We ran r2SCAN on Pt replacing Ge at a full screw dislocation in Ge (germanium) [Fd-3m, No. 227] (Burgers vector 1/2⟨110⟩, line along ⟨110⟩, core structure: glide set, reconstructed with a double period, one defect per 16.1 Å of line) and found that its shortest bond length of Pt at the dislocation core in the 0 charge state is 2.41 Å, its net atomic charge of Pt at the dislocation core from Löwdin population analysis, charge state 0 is 0.33 e, its distance r from the core center, most stable site, charge state 0 is 2.9 Å and its excess Voronoi volume, in the undecorated dislocation core, of the lowest-energy site for defect charge 0 is 5.4 %.

We ran PBEsol on substitutional Pt on the Rh site at the 1/2⟨110⟩ 60° dislocation in Rh (rhodium) [Fm-3m, No. 225] (Burgers vector 1/2⟨110⟩, line along ⟨110⟩, glide plane (111), one defect per 8.0 Å of line) and found that its dNN(Pt) in the bulk is 2.69 Å and its Löwdin charge of Pt in the bulk is 0.30 e.